DFT results

According to PBEsol ΔSCF on HSE06 geometries, an O atom (bonded to 1 H at 0.97 Å and 3 Zr at 2.18 to 2.31 Å; bonded to the added H; 4.0 Å into the amorphous ZrO2 from the interface) at interstitial H (charge +1; 4.1 Å into the amorphous ZrO2 from the interface) in a stack of a-ZrO2/a-Al2O3 stack (remark: atoms' shifts narrowly missed their lab check; one small model of the interface) has a ΔE_B(O 1s) relative to the same atom in the defect-free system of 2.19 eV, an initial-state component of the O 1s CLS vs. the same atom in the defect-free cell of 1.37 eV and an O 1s ΔBE, final-state part (with defect minus without, same atom) of 0.82 eV.
According to HSE06 ΔSCF, an O atom (bonded to 2 Al at 1.85 to 1.98 Å and 2 Zn at 2.03 to 2.05 Å; 2.2 Å from the defect's centre; 0.3 Å into the amorphous Al2O3 from the interface) at an O vacancy (charge +2; 0.1 Å into the amorphous Al2O3 from the interface) in a stack of amorphous Al2O3 on amorphous InGaZn4O7 (remark: atoms' shifts narrowly missed their lab check; one small model of the interface; includes a wider rearrangement of the stack) has a ΔE_B(O 1s) relative to the same atom in the defect-free system of 1.00 eV.